| compound | system | functional | energy relative to the unstrained cell [meV/atom] | mean in-plane stress, positive in tension [GPa] |
|---|---|---|---|---|
| Ruddlesden-Popper Sr₂TiO₄ | +2% equibiaxial strain in (110), other strain components zero | LAK | 9.997 | 6.022 |